SnSi4C5 in P3m1 | PET-MAD-S 1.6 (machine-learned potential) | softest optical mode frequency at q = 0 (negative if unstable) 102.6 cm^-1
SiSn in Pmma | WC (remark: doubtful: the k-mesh, or the interpolation on it, may be too coarse) | softest optical mode frequency at q = 0 (negative if unstable) -30.78 cm^-1
potassium tantalum niobium oxide K2TaNbO6 in #123, +2.4% strain along the [001] axis, no transverse cell relaxation | PET-OMat-S (machine-learned potential) | softest optical mode frequency at q = 0 (negative if unstable) -267.5 cm^-1
tungsten arsenide WAs2 in #180 | SevenNet-0 (machine-learned potential) | softest optical mode frequency at q = 0 (negative if unstable) -138.3 cm^-1
SiGeO4 in #109, -1% strain applied along the [001] axis | rigid-ion Morse (force field) | softest optical mode frequency at q = 0 (negative if unstable) 170.4 cm^-1
Ge2SSe, freestanding sheet, isotropic in-plane strain of +1% | WC | softest optical mode frequency at q = 0 (negative if unstable) 71.36 cm^-1
indium gallium hydride In3GaH12 in #166 | DFT-PBEsol | softest optical mode frequency at q = 0 (negative if unstable) 41.88 cm^-1
vanadium nitride VN in #194, +1% biaxial strain parallel to (0001), zero out-of-plane strain | PET-OMat-S (machine-learned potential) | softest optical mode frequency at q = 0 (negative if unstable) 237.4 cm^-1
tetragonal PbTiO3 in #99, -0.8% (001) biaxial strain | DFT-PBE (remark: doubtful: it relaxed to a cell whose proportions differ from the given one's by over 8%) | softest optical mode frequency at q = 0 (negative if unstable) 96.63 cm^-1
intermetallic Fe2Co7Pd in #156 | PET-OMat-S (machine-learned potential) | softest optical mode frequency at q = 0 (negative if unstable) 29.80 cm^-1
CdPbSTe in #160 | DFT (r2SCAN) | softest optical mode frequency at q = 0 (negative if unstable) 53.33 cm^-1
zinc-blende BN, -3% strain applied along the [111] axis | GFN1-xTB (tight binding) | softest optical mode frequency at q = 0 (negative if unstable) 1011 cm^-1
cesium lithium gallium iodide Cs2LiGaI6 in #123 | SevenNet-l3i5 (machine-learned potential) | softest optical mode frequency at q = 0 (negative if unstable) -78.45 cm^-1
beta-Si3N4 in P63/m | DFT-PBE | softest optical mode frequency at q = 0 (negative if unstable) 173.8 cm^-1
niobium platinum silicide NbPt2Si3 in #26 | PET-OMAD-S (machine-learned potential) | softest optical mode frequency at q = 0 (negative if unstable) 44.74 cm^-1
barium indium manganese oxide Ba2In2MnO6 in #139 | PET-OMat-S (machine-learned potential) | softest optical mode frequency at q = 0 (negative if unstable) -198.4 cm^-1
potassium silver thallium fluoride K2AgTlF6 in #225 | PET-OMat-S+D3(BJ) (machine-learned potential) | softest optical mode frequency at q = 0 (negative if unstable) -100.4 cm^-1
ε-InSe, -0.8% (0001) biaxial strain | DFT (LDA) | softest optical mode frequency at q = 0 (negative if unstable) 17.48 cm^-1
Co5Pt2Cu in P3m1 | EAM (force field) | softest optical mode frequency at q = 0 (negative if unstable) 35.15 cm^-1
scandium tantalum oxide ScTaO4 in #36 | MACE-MPA-0 (machine-learned potential) | softest optical mode frequency at q = 0 (negative if unstable) 61.17 cm^-1
tetrataenite (NiFe), at 1.5 GPa | MACE-MPA-0 (machine-learned potential) | softest optical mode frequency at q = 0 (negative if unstable) 170.5 cm^-1
potassium lead titanium oxide K2PbTiO4 in #119 | MACE-MPA-0 (machine-learned potential) | softest optical mode frequency at q = 0 (negative if unstable) -452.6 cm^-1
magnesium mercury zinc sulfide Mg2HgZnS4 in #99 | DFT-PBEsol | softest optical mode frequency at q = 0 (negative if unstable) -54.82 cm^-1
InTi2S4I in #123 | DFT-PBE | softest optical mode frequency at q = 0 (negative if unstable) -93.51 cm^-1
rutile SnO2 in P42/mnm | DFT-PBE | softest optical mode frequency at q = 0 (negative if unstable) 109.3 cm^-1
hcp Ti, +2.25% strain applied along the [0001] axis | DFT (r2SCAN) | softest optical mode frequency at q = 0 (negative if unstable) 143.3 cm^-1
ScIn3N4 in P3m1 | DFT-PBEsol | softest optical mode frequency at q = 0 (negative if unstable) 65.16 cm^-1
α-LiAlO2, +1% strain applied along the [0001] axis | rigid-ion Morse (force field) | softest optical mode frequency at q = 0 (negative if unstable) 283.2 cm^-1
Cs2In2Br3Cl3 in #42 | SevenNet-0 (machine-learned potential) | softest optical mode frequency at q = 0 (negative if unstable) -36.74 cm^-1
C15 LaNi2 in #227, -3% (001) biaxial strain | DFT-PBE | softest optical mode frequency at q = 0 (negative if unstable) 93.99 cm^-1
AgSbS2 in Pmmm | PET-OMat-S (machine-learned potential) | softest optical mode frequency at q = 0 (negative if unstable) 28.16 cm^-1
gallium aluminum nitride Ga5AlN6 in #146 | GFN1-xTB (tight binding) | softest optical mode frequency at q = 0 (negative if unstable) 99.31 cm^-1